First-principles data

Calculations on the (010) surface of BaRh2Si9 in C2/c with DFT-r2SCAN yield a WF of 4.41 eV.
Calculations on the (312) surface of CuAl7Ti8N16 in P-1 with DFT-PBEsol yield a WF of 3.12 eV.
Calculations on the orthorhombic intermetallic ZrMoMn (103) surface in Imma, no. 74 with DFT-r2SCAN yield a WF of 3.75 eV.
Calculations on the (100) facet of monoclinic mercury bismuth antimonide (HgBiSb) in C2/m, no. 12 with r²SCAN+rVV10 yield a WF of 4.16 eV.
With DFT-r2SCAN, we obtain for the monoclinic Th4As3S (10-1) surface in P2/c, no. 13 a WF of 2.91 eV.
Calculations on the Ti2SiC MAX phase (10-12) surface with DFT-r2SCAN yield a WF of 3.33 eV.
Calculations on the (131) facet of monoclinic hafnium titanium nitride (HfTi5N6) in C2/m, no. 12 with DFT-r2SCAN yield a WF of 2.59 eV.
Calculations on the (11-20) facet of rhombohedral hafnium nickel silicide (HfNi6Si4) in R-3m, no. 166 with DFT-r2SCAN yield a WF of 4.55 eV.
With DFT-r2SCAN, we obtain for the (10-12) facet of hexagonal titanium gallium oxide (Ti2GaO) in P6_3/mmc, no. 194 a WF of 3.55 eV.
Calculations on the monoclinic intermetallic PtIn (110) surface in C2/m, no. 12 with DFT-r2SCAN yield a WF of 4.34 eV.
With DFT-r2SCAN, we obtain for the cubic intermetallic Ta3Re (111) surface in Fm-3m, no. 225 a WF of 3.81 eV.
With r²SCAN+rVV10, we obtain for the orthorhombic TiSBr (001) surface in Pmmn, no. 59 a WF of 5.34 eV.
Calculations on the (015) facet of orthorhombic magnesium gallium germanide (Mg6GaGe2) in Immm, no. 71 with DFT-r2SCAN yield a WF of 3.77 eV.
Calculations on the rhombohedral CuSiAsTe (11-20) surface in R3m, no. 160 with RPBE yield a WF of 4.60 eV.
Calculations on the orthorhombic intermetallic Hf4In5Al (010) surface in Cmmm, no. 65 with r²SCAN+rVV10 yield a WF of 4.22 eV.
With DFT-r2SCAN, we obtain for the (100) surface of Li2MgAl5 in I4/mmm a WF of 3.97 eV.
Calculations on the (001) facet of tetragonal potassium tantalum oxide (K3Ta2O7) in I4/mmm, no. 139 with DFT-r2SCAN yield a WF of 4.48 eV.
With r²SCAN+rVV10, we obtain for the (30-2) facet of monoclinic strontium platinum arsenide (SrPt2As2) in P2_1/c, no. 14 a WF of 3.92 eV.
Calculations on the (22-1) surface of Ag3Sn2Te4 in C2/c with r²SCAN+rVV10 yield a WF of 4.71 eV.
With DFT-r2SCAN, we obtain for the (011) facet of orthorhombic yttrium copper germanide (Y3Cu4Ge4) in Immm, no. 71 a WF of 3.75 eV.
Calculations on the (010) facet of orthorhombic strontium gallium antimonide (Sr4GaSb) in Pnma, no. 62 with r²SCAN+rVV10 yield a WF of 2.74 eV.
With DFT-PBEsol, we obtain for the orthorhombic intermetallic Ca2In (112) surface in Pnma, no. 62 a WF of 3.08 eV.
Calculations on the (219) surface of Ti2Ta3Mo4 in I4/mmm with DFT-r2SCAN yield a WF of 3.94 eV.
Calculations on the (0001) facet of hexagonal titanium germanide (TiGe2) in P6_222, no. 180 with DFT-r2SCAN yield a WF of 4.09 eV.
Calculations on the hexagonal Sb2Te (01-13) surface in P-3m1, no. 164 with r²SCAN+rVV10 yield a WF of 4.35 eV.
Calculations on the (150) facet of orthorhombic hafnium copper nitride (Hf2CuN) in Cmcm, no. 63 with DFT-r2SCAN yield a WF of 3.45 eV.
Calculations on the (111) facet of tetragonal zirconium germanide (Zr3Ge2) in P4/mbm, no. 127 with r²SCAN+rVV10 yield a WF of 4.14 eV.
Calculations on the (001) surface of Nb2Te in C2/m with r²SCAN+D4 yield a WF of 3.74 eV.
With r²SCAN+rVV10, we obtain for the (110) surface of TaW in Cmmm a WF of 4.53 eV.
Calculations on the (102) surface of YAgBi2 in P4/nmm with DFT-r2SCAN yield a WF of 4.06 eV.
Calculations on the (201) surface of HfNi4P2 in P42/mnm (no spin) with DFT-r2SCAN yield a WF of 4.54 eV.
With DFT-r2SCAN, we obtain for the (10-10) facet of hexagonal cadmium titanium nitride (CdTi4N3) in P6_3/mmc, no. 194 a WF of 3.43 eV.